Simulation summary

hydroxylated monoclinic HfO2(001) with 7.6×10¹⁴ cm⁻² bridging OH groups, reaction O-H* + O-Hf(NMe2)3* → (O)2Hf(NMe2)2* + HNMe2 (later ligand exchange; following O-H* + Hf(NMe2)4 → O-Hf(NMe2)3* + HNMe2; the grafted Hf is bonded to two O and one OH of the surface), surface supercell of 1.06 nm²
functional: transition-state theory on ωB97M-V//r²SCAN+rVV10
remark: r2SCAN+rVV10 missed its lab check on barriers
log10 of the rate constant of crossing the barrier in s⁻¹ (100 °C): 6.8
log10 of the rate constant of crossing the barrier in s⁻¹ (200 °C): 8.2
log10 of the rate constant of crossing the barrier in s⁻¹ (300 °C): 9.1
log10 of the rate constant of crossing the barrier in s⁻¹ (400 °C): 9.7

4H-polytype SiC, (000-1) surface with bilayer steps, remaining dangling bonds terminated by H, reaction CH3* + H* → CH2* + H2(g) (elimination from an adsorbed fragment; the group's H leaves with the other site's H, and its C atom bonds to that site) at an atom of a step's edge and the lower terrace's nearest (Si-CH3 and C-H), surface supercell of 2.62 nm²
functional: transition-state theory on r²SCAN+rVV10
remark: not checked against measurements
log10 of the rate constant of crossing the barrier in s⁻¹ (1100 °C): -0.4
log10 of the rate constant of crossing the barrier in s⁻¹ (1350 °C): 2.0
log10 of the rate constant of crossing the barrier in s⁻¹ (1600 °C): 3.8

amorphous SiO2 with an OH coverage of 4.1 nm⁻², etch step (*O)SiF3 + HF(g) + HF(g) → *OH + HF(g) + SiF4(g) (HF breaking the last Si-O back bond, with a second HF as the proton's relay; once the site has reacted with 2 HF), Si site with initial d(Si–F) = 1.56, 1.57, 1.57 Å and d(Si–O) = 1.60 Å, 1.45 nm² supercell
functional: transition-state theory on r²SCAN+rVV10
remark: this method missed its lab check on barriers; a higher saddle may lie on the way; one patch of a glass that a learned potential made; one site of one small amorphous model; the products lie above the transition state; the surface is metastable, as it has a lower form
log10 of the rate constant of crossing the barrier in s⁻¹ (from the adsorbed state, 25 °C): -2.5
log10 of the rate constant of crossing the barrier in s⁻¹ (from the adsorbed state, 250 °C): 3.2
log10 of the rate constant of crossing the barrier in s⁻¹ (from the adsorbed state, 600 °C): 6.2

otherwise adsorbate-free Ge(001)-(2×1), reaction SiH2Cl* → SiH2* + Cl* (decomposition of an adsorbed fragment; the group's Cl moves to a surface Ge atom that is three or more bonds from its site, and its Si atom bonds to a surface Ge atom that is two bonds from its site) at the two atoms of one dimer (Ge-SiH2Cl and Ge-Cl), surface supercell of 2.56 nm²
functional: transition-state theory on RPBE//r²SCAN+rVV10
remark: r2SCAN+rVV10 missed its lab check on barriers; a higher saddle may lie on the way; a state with two lone dangling bonds may have a lower, spin-polarized form; other bonds change too
log10 of the rate constant of crossing the barrier in s⁻¹ (300 °C): -0.2
log10 of the rate constant of crossing the barrier in s⁻¹ (400 °C): 1.7
log10 of the rate constant of crossing the barrier in s⁻¹ (500 °C): 3.1

Si(110) surface with its remaining dangling bonds terminated by H, reaction GeCl4(g) → GeCl3* + Cl* (dissociative adsorption) at two bonded surface atoms (bare Si and bare Si), surface supercell of 1.25 nm²
functional: transition-state theory on HSE06-D3(BJ)//r²SCAN+rVV10 with a ωB97M-V cluster correction
remark: r2SCAN+rVV10 missed its lab check on barriers
log10 of the rate constant of crossing the barrier in s⁻¹ (from the adsorbed state, 800 °C): 11.4
log10 of the rate constant of crossing the barrier in s⁻¹ (from the adsorbed state, 1000 °C): 11.5

W(110) at a terrace loading of 0.9 F/nm², etch step *W + *F → WF(g) (the W is an adatom, and takes F from the terrace), cell area 1.13 nm²
functional: transition-state theory on RPBE//r²SCAN+rVV10
remark: not checked against measurements; a higher saddle may lie on the way; the products lie above the transition state; the saddle may be that of another motion
log10 of the rate constant of crossing the barrier in s⁻¹ (25 °C): 8.8
log10 of the rate constant of crossing the barrier in s⁻¹ (250 °C): 10.5
log10 of the rate constant of crossing the barrier in s⁻¹ (600 °C): 11.5

β-Si3N4(0001) with 6.0 NH2 and 6.0 NH per nm², reaction Hf-N-H* + AlCl3 → Hf-N-AlCl2* + HCl (next cycle's ligand exchange; following N-H* + HfCl4 → N-HfCl3* + HCl and then N-HfCl3* + NH3 → N-HfCl2(NH2)* + HCl and then N-HfCl2(NH2)* + NH3 → N-HfCl(NH2)2* + HCl and then N-HfCl(NH2)2* + NH3 → N-Hf(NH2)3* + HCl; the grafted Hf is bonded to one N and two NH2 of the surface), 1.50 nm² cell
functional: transition-state theory on ωB97M-V//r²SCAN+rVV10
remark: r2SCAN+rVV10 missed its lab check on barriers; the products lie above the transition state; the saddle may be that of another motion
log10 of the rate constant of crossing the barrier in s⁻¹ (from the adsorbed state, 100 °C): -3.0
log10 of the rate constant of crossing the barrier in s⁻¹ (from the adsorbed state, 200 °C): 0.5
log10 of the rate constant of crossing the barrier in s⁻¹ (from the adsorbed state, 300 °C): 2.8
log10 of the rate constant of crossing the barrier in s⁻¹ (from the adsorbed state, 400 °C): 4.3

(0001)-oriented AlN whose top aluminum layer is 75% OH-capped and 25% H2O-capped, etch step *Al + *OH + HF(g) + H2O(g) → *Al-F + H2O(g) + H2O(g) (HF turning OH into H2O, with H2O as the proton's relay), in-plane cell area of 1.00 nm²
functional: transition-state theory on r²SCAN+rVV10
remark: not checked against measurements; a lower path may exist; other bonds change too; the polar slab has an unscreened field; the products lie above the transition state; the surface is metastable, as it has a lower form
log10 of the rate constant of crossing the barrier in s⁻¹ (from an intermediate, 25 °C): 1.4
log10 of the rate constant of crossing the barrier in s⁻¹ (from an intermediate, 250 °C): 6.5
log10 of the rate constant of crossing the barrier in s⁻¹ (from an intermediate, 600 °C): 9.3

otherwise clean Ge(001)-2×1, reaction H* + H* → H2(g) (recombinative desorption) at the two atoms of one dimer (Ge-H and Si-H), 2.56 nm² cell
functional: transition-state theory on rev-vdW-DF2//r²SCAN+rVV10
remark: r2SCAN+rVV10 missed its lab check on barriers; a higher saddle may lie on the way; other bonds change too; the surface rearranged as it relaxed
log10 of the rate constant of crossing the barrier in s⁻¹ (300 °C): -1.3
log10 of the rate constant of crossing the barrier in s⁻¹ (400 °C): 0.9
log10 of the rate constant of crossing the barrier in s⁻¹ (500 °C): 2.6

HfF4 (amorphous), ligand transfer F* + Hacac → acac* + HF, which hands acac to a top Hf atom (originally bonded to 6 F), cell area 1.39 nm²
functional: transition-state theory on ωB97M-V//r²SCAN+rVV10
remark: r2SCAN+rVV10 missed its lab check on barriers; a higher saddle may lie on the way; one site of one small amorphous model; the products lie above the transition state
log10 of the rate constant of crossing the barrier in s⁻¹ (from the adsorbed state, 150 °C): 4.0
log10 of the rate constant of crossing the barrier in s⁻¹ (from the adsorbed state, 250 °C): 5.6
log10 of the rate constant of crossing the barrier in s⁻¹ (from the adsorbed state, 350 °C): 6.7

Ru(0001) clean surface, reaction Ru(dmbd)(CO)3 → Ru(dmbd)(CO)2* + CO* (dissociative adsorption; dmbd = 2,3-dimethylbutadiene), surface supercell of 1.01 nm²
functional: transition-state theory on RPBE//r²SCAN+rVV10
remark: r2SCAN+rVV10 missed its lab check on barriers; a lower path may exist
log10 of the rate constant of crossing the barrier in s⁻¹ (from the adsorbed state, 100 °C): 11.8
log10 of the rate constant of crossing the barrier in s⁻¹ (from the adsorbed state, 200 °C): 12.1

otherwise clean GaAs(001)-β2(2×4), reaction AsH2* → AsH* + H* (decomposition of an adsorbed fragment; the group's H moves to a surface As atom that is three or more bonds from its site, and its As atom bonds to a surface Ga atom that is two bonds from its site) at a threefold atom at the trench's edge and the dimer atom that it bears (Ga-AsH2 and As-H), 2.55 nm² cell
functional: transition-state theory on RPBE//r²SCAN+rVV10
remark: r2SCAN+rVV10 missed its lab check on barriers
log10 of the rate constant of crossing the barrier in s⁻¹ (400 °C): 1.9
log10 of the rate constant of crossing the barrier in s⁻¹ (550 °C): 3.8
log10 of the rate constant of crossing the barrier in s⁻¹ (700 °C): 5.1

clean Si(001)-2×1, with one As atom in the nearest like top site that isn't bonded to the site, reaction SiH4(g) → SiH3* + H* (dissociative adsorption) at the two atoms of one dimer (bare Si and bare Si), 2.36 nm² cell
functional: transition-state theory on HSE06-D3(BJ)//r²SCAN+rVV10
remark: r2SCAN+rVV10 missed its lab check on barriers
log10 of the rate constant of crossing the barrier in s⁻¹ (from the adsorbed state, 800 °C): 10.5
log10 of the rate constant of crossing the barrier in s⁻¹ (from the adsorbed state, 1000 °C): 10.8

Si(001) 2×1 surface, H-terminated away from the reaction site, with one P atom immediately beneath the site, reaction Cl* + H* → HCl(g) (recombinative desorption) at neighbouring atoms of two dimers in one row (Si-Cl and Si-H), surface supercell of 2.36 nm²
functional: transition-state theory on rev-vdW-DF2//r²SCAN+rVV10
remark: r2SCAN+rVV10 missed its lab check on barriers; the products lie above the transition state
log10 of the rate constant of crossing the barrier in s⁻¹ (400 °C): -0.1
log10 of the rate constant of crossing the barrier in s⁻¹ (600 °C): 3.0
log10 of the rate constant of crossing the barrier in s⁻¹ (800 °C): 5.0
log10 of the rate constant of crossing the barrier in s⁻¹ (1000 °C): 6.3

F-terminated β-Ga2O3(010) (11.6 F/nm²), ligand transfer F* + AlCl(CH3)2 → Cl* + AlF(CH3)2, which hands Cl to a top Ga atom (originally bonded to 3 F and 2 O; already with 1 Cl in place of as many F), cell area 1.37 nm²
functional: transition-state theory on ωB97M-V//r²SCAN+rVV10
remark: r2SCAN+rVV10 missed its lab check on barriers; a higher saddle may lie on the way; the products lie above the transition state; the surface is metastable, as it has a lower form
log10 of the rate constant of crossing the barrier in s⁻¹ (from the adsorbed state, 150 °C): 7.8
log10 of the rate constant of crossing the barrier in s⁻¹ (from the adsorbed state, 250 °C): 8.7
log10 of the rate constant of crossing the barrier in s⁻¹ (from the adsorbed state, 350 °C): 9.3

GaN(0001), with OH on three in four of the top Ga atoms and H2O on the rest, etch step *Ga + *OH + HF(g) + H2O(g) → *Ga-F + H2O(g) + H2O(g) (HF turning OH into H2O, with H2O as the proton's relay), 1.05 nm² cell
functional: transition-state theory on HSE06-D3(BJ)//r²SCAN+rVV10
remark: not checked against measurements; a barrierless path may exist; a lower path may exist; other bonds change too; the polar slab has an unscreened field; the products lie above the transition state; the surface is metastable, as it has a lower form
log10 of the rate constant of crossing the barrier in s⁻¹ (from the adsorbed state, 25 °C): 4.3
log10 of the rate constant of crossing the barrier in s⁻¹ (from the adsorbed state, 250 °C): 8.1
log10 of the rate constant of crossing the barrier in s⁻¹ (from the adsorbed state, 600 °C): 10.1